{"formula": "NiBe", "sg": "Pm-3m", "case": "(310) slab, no spin", "xc": "PBE", "work function [eV]": 4.4}
{"formula": "Ge: germanium with 2 C and 1 N added, and 4 Ge removed, in charge state −1, structure bba711", "xc": "PBEsol", "energy from the start [eV]": -0.73}
{"formula": "LiDySe₂", "sg": "R-3m", "xc": "r2SCAN", "shear modulus [GPa]": 27, "Young's modulus [GPa]": 68}
{"formula": "ScTaNi₂P₂", "sg": "Pmn2₁", "xc": "r2SCAN", "net magnetic moment [μB per atom]": 0.0}
{"formula": "Cu2WTe4", "sg": "I-42m", "xc": "r2SCAN+rVV10", "calculated band gap [eV]": 0.8}
{"formula": "LaSF", "sg": "P4/nmm", "case": "(001) surface", "xc": "r2SCAN+rVV10", "surface energy [J/m²]": 0.8}
{"formula": "Li₂PbCl₆", "sg": "C2/m", "xc": "r2SCAN+rVV10", "density [g/cm³]": 3.43, "cohesive energy [eV/atom]": 2.99}
{"formula": "BaAlSb", "sg": "Cmcm", "xc": "the learned potential PET-MAD, at its own relaxed structure and not DFT's", "volume by a learned potential [Å³ per atom]": 34.24, "formation energy by a learned potential [eV per atom]": -0.764, "energy above rivals by a learned potential [meV per atom]": 140}
{"formula": "Li₂EuTe₂", "sg": "P-3m1", "xc": "r2SCAN+rVV10", "remark": "the magnetic order is undecided", "largest atomic moment [μB]": 6.92, "magnetisation [T]": 0.59, "lead of parallel spins over the best other order [meV per magnetic atom]": 0.0}
{"formula": "Mg₄ZnCl₁₀", "sg": "R-3m", "xc": "r2SCAN+rVV10", "density [g/cm³]": 2.62, "cohesive energy [eV/atom]": 3.53}
{"formula": "Ir2ZnB2", "sg": "I4/mmm", "case": "(103) surface", "xc": "PBE", "work function [eV]": 4.4}
{"formula": "KSrFe₄P₄", "sg": "Cmmm", "case": "(001) slab", "xc": "RPBE", "adsorption energy of N by RPBE [eV]": -1.55}
{"formula": "PbSi₂O₆", "sg": "C2/c", "xc": "HSE06", "calculated least direct gap [eV]": 3.28}
{"formula": "LaNiGa₂", "sg": "Cmcm", "case": "(010) slab", "xc": "r2SCAN", "barrier to splitting gaseous NH3 in r2SCAN [eV]": 0.00, "barrier to splitting adsorbed NH3 in r2SCAN [eV]": 0.70, "transition-state energy for splitting NH3 in r2SCAN [eV]": -0.14, "adsorption energy of whole NH3 in r2SCAN [eV]": -0.84, "energy of NH3's fragments side by side in r2SCAN [eV]": -1.67}
{"formula": "hexagonal 4H-SiC with Al at a doping level of 10^17.9 cm⁻³ (growth conditions: 1750 °C, anion share 0.8)", "xc": "r2SCAN", "remark": "in holes, at the solubility limit", "log10 of the doping limit per cm³": 19.78}
{"formula": "KCaP", "sg": "Pnma", "xc": "r2SCAN+rVV10", "formation energy [eV per atom]": -1.0}
{"formula": "TlAlO₂", "sg": "R32", "xc": "evGW0", "calculated band gap [eV]": 4.1}
{"formula": "BaHg", "sg": "Pm-3m", "case": "(221) slab", "xc": "PBE", "surface energy [J/m²]": 0.5}
{"formula": "LiAlAs₂O₇", "sg": "C2", "xc": "r2SCAN", "density [g/cm³]": 4.14, "energy above competing phases [meV/atom]": -12, "cohesive energy [eV/atom]": 4.78, "measured": "LiAlAs2O7 (monoclinic): density = 4.146 g/cm³ (calculated from lattice parameters, X-ray)"}
{"formula": "CdCl₂", "sg": "C2/m", "xc": "r2SCAN+D4, averaged at 300 K", "mean hole mass [mₑ]": 2.79}
{"formula": "NdNiRuSbAs", "sg": "P4/nmm", "xc": "r2SCAN", "formation energy [eV per atom]": -0.8}
{"formula": "LiAlS2", "sg": "P3m1", "case": "(11-21) surface", "xc": "r2SCAN+rVV10", "surface energy [J/m²]": 0.5}
{"formula": "SrLu₂O₄", "sg": "Pnma", "xc": "r2SCAN+rVV10", "volume [Å³ per atom]": 14}
{"formula": "BaLuInO4", "sg": "Pnma", "case": "interstitial H", "xc": "the study of a defect (r2SCAN+rVV10, against HSE06's band edges)", "defect's formation energy in mid-gap, under the growth that favours it [eV]": 0.58, "formation energy of interstitial H⁺ at the valence-band top, from H2 gas [eV]": -1.62}